DFT results

| Compound | Case | Theory | Remark | ¹⁷⁷Hf Fermi contact hyperfine interaction [MHz] | Axial hyperfine constant b of hafnium-177 with A∥ = a + 2b [MHz] |
|---|---|---|---|---|---|
| m-HfO2 | aluminum-vacancy pair (AlHf–VO), charge 0, spin 1/2, on the O site with 3 Hf at a mean 2.08 Å, about C1 symmetry, nucleus: Hf with 6 O at 2.03 to 2.22 Å, with the most spin | r2SCAN on HSE06 geometries | hardly checked against measurements for such a metal; the orbital term is left out, and may be large; the isotropic part lacks core polarization | 212 | 13.1 |